Calculated properties

[DD-RSH-CAM] Mg3CdTe4 (No. 215), interstitial Mo (Mo_i), ordered phase of the alloy: nearest-neighbour Mo–Te distance, charge state +3 = 2.95 Å, nearest-neighbour Mo–Te distance, charge state +2 = 2.96 Å, nearest-neighbour Mo–Te distance, charge state +1 = 2.86 Å, nearest-neighbour Mo–Cd distance, charge state 0 = 2.73 Å